Compound  Space group  Functional  Calculated min. direct gap [eV]
PbIn2SnO6  R-3  DSH  3.904